DFT results

monoclinic WMoNiP$_{3}$ (C2/m, No. 12) by r²SCAN => absorption of a small sphere in water (400 to 700 nm) 13 μm²/μm³, absorption of a small sphere in water (700 to 1350 nm) 4.8 μm²/μm³
orthorhombic PtCu$_{5}$Au$_{6}$ (Immm, No. 71) by r²SCAN => mean Bader basin volume (Pt) 17.4 Å³, mean Bader basin volume (Cu) 10.9 Å³, mean Bader basin volume (Au) 17.7 Å³
tetragonal YFe$_{2}$Si$_{2}$ (I4/mmm, No. 139) by r²SCAN => nearest neighbours (Si–Si) 2.39 Å, nearest neighbours (Fe–Si) 2.40 Å, nearest neighbours (Y–Si) 2.98 Å
orthorhombic SbAsTe$_{3}$ (Pnma, No. 62) by r2SCAN+rVV10 => energy above hull 11 meV/atom, cohesive energy 2.73 eV/atom, density 6.08 g/cm³, formation energy with spin-orbit coupling -0.052 eV/atom